Calculated properties

DFT (PBE) gives Cs$_4$TlIn$_3$I$_8$ in P$\bar{3}$m1 a bulk modulus K of 12 GPa.
DFT-LDA gives VCo$_3$ in I4/mmm a DOS near E$_F$ (about ±0.2 eV) of 1.254 states/eV per atom, a ⟨v$_F$⟩ of 2.163 10⁵ m/s, a spin polarization near E$_F$ of -5.29 % and a largest single-site spin moment (m$_{max}$) of 0.728 μB.